Computed values

Hf2CuAl3 in R-3m
functional: DFT (r2SCAN)
volume: 16.4 Å³/atom